{"formula": "the reaction SiF3N(CH3)2* → SiF2N(CH3)2* + F* on Si-terminated IrSi(011) (axes b < a < c)", "xc": "rev-vdW-DF2", "remark": "this method missed its lab check; the saddle is mainly another motion than the bond's breaking", "Ea from the adsorbed reactant [eV]": 0.16, "TS energy vs. gas-phase reactant [eV]": -0.81}
{"formula": "O-transfer step from adsorbed CO2 to the Ru(10-15) surface, CO2* → CO* + O*", "xc": "RPBE//rev-vdW-DF2", "Ea from the adsorbed reactant [eV]": 0.56, "TS energy vs. gas-phase reactant [eV]": 0.37}
{"formula": "reaction MoO* → Mo* + O* on Mo/N-terminated β-Mo2N(001)", "xc": "optB88-vdW//rev-vdW-DF2", "remark": "the same calculation in rev-vdW-DF2 missed its lab check; the saddle has no imaginary mode on a rigid slab", "Ea from the adsorbed reactant [eV]": 1.13}
{"formula": "H-transfer step from adsorbed CH3C(CH3)NH2 to the Rh(111) surface, CH3C(CH3)NH2* → CH3C(CH3)NH* + H*", "xc": "r2SCAN+rVV10//rev-vdW-DF2", "remark": "the same calculation in rev-vdW-DF2 missed its lab check; the slab's lower magnetic state isn't used", "Ea from the adsorbed reactant [eV]": 1.23}
{"formula": "H-transfer step from adsorbed CH3NH2 to the Mo(110) surface, CH3NH2* → CH3NH* + H*", "xc": "RPBE//rev-vdW-DF2", "Ea from the adsorbed reactant [eV]": 0.91, "TS energy vs. gas-phase reactant [eV]": 0.25}
{"formula": "loss of a C atom from CCCC* to the Ir(111) surface, leaving CCC* + C*", "xc": "optB88-vdW//rev-vdW-DF2", "remark": "the same calculation in rev-vdW-DF2 missed its lab check", "Ea from the adsorbed reactant [eV]": 1.16}
{"formula": "Ti(CH3CH(CH3)O)3* → Ti(CH3CH(CH3)O)2* + CH3CH(CH3)O* on the Al-terminated Al3Ti(110) surface", "xc": "rev-vdW-DF2", "remark": "this method missed its lab check", "Ea from the adsorbed reactant [eV]": 0.96}
{"formula": "reaction Al(C2H5)(acac)* → Al(acac)* + C2H5* on Al-terminated θ-CuAl2(001)", "case": "acac: acetylacetonate", "xc": "rev-vdW-DF2", "remark": "this method missed its lab check", "Ea from the adsorbed reactant [eV]": 1.18}
{"formula": "Ti(NH3)F4* → Ti(NH2)F4* + H* on N/Ti-terminated TiN(100)", "xc": "rev-vdW-DF2", "remark": "this method missed its lab check", "Ea from the adsorbed reactant [eV]": 1.42}
{"formula": "MoSi2(10-11) surface reaction CHNH* → HCN* + H* (hexagonal crystal structure, Si-terminated slab)", "xc": "r2SCAN+rVV10//rev-vdW-DF2", "remark": "the same calculation in rev-vdW-DF2 missed its lab check", "Ea from the adsorbed reactant [eV]": 1.27}
{"formula": "surface reaction Al(CH3CH(CH3)O)I2(ads) → AlI2(ads) + CH3CH(CH3)O(ads) on Al-terminated γ-TiAl(110)", "xc": "r2SCAN+rVV10//rev-vdW-DF2", "remark": "the same calculation in rev-vdW-DF2 missed its lab check; the slab's lower magnetic state isn't used", "Ea from the adsorbed reactant [eV]": 0.90, "TS energy vs. gas-phase reactant [eV]": -2.11}
{"formula": "the reaction Co(CH3C(O)CHC(CH2)O)(acac)* → Co(acac)* + CH3C(O)CHC(CH2)O* on Al/Co-terminated CoAl(110)", "case": "acac: acetylacetonate", "xc": "optB88-vdW//rev-vdW-DF2", "remark": "the same calculation in rev-vdW-DF2 missed its lab check; the program warned about an electronic state; the barrier may be far too high, as the path may not begin at the reactant's lowest pose; DFT didn't follow the whole path", "Ea from the adsorbed reactant [eV]": 0.66}
{"formula": "the reaction CO2* → CO* + O* on Si-terminated PtSi(011) (axes b < a < c)", "xc": "optB88-vdW//rev-vdW-DF2", "remark": "the same calculation in rev-vdW-DF2 missed its lab check", "Ea from the adsorbed reactant [eV]": 0.29, "TS energy vs. gas-phase reactant [eV]": -0.23}
{"formula": "TiCl3* → TiCl2* + Cl* on C49 TiSi2(021) (Si-terminated, a < c < b setting)", "xc": "RPBE//rev-vdW-DF2", "remark": "the surface itself rearranges", "Ea from the adsorbed reactant [eV]": 0.09}
{"formula": "Ta(CH3)2Cl2_ads → Ta(CH3)2Cl_ads + Cl_ads on silicon-terminated TaSi2(10-12)", "xc": "optB88-vdW//rev-vdW-DF2", "remark": "the same calculation in rev-vdW-DF2 missed its lab check; the surface itself rearranges", "Ea from the adsorbed reactant [eV]": 0.43}
{"formula": "elementary step cyclo[CCHCHCHCHCH]* ⟶ cyclo[CCCHCHCHCH]* + H* on the Ru/Si-terminated (110) facet of RuSi in the CsCl structure", "xc": "RPBE//rev-vdW-DF2", "Ea from the adsorbed reactant [eV]": 0.74}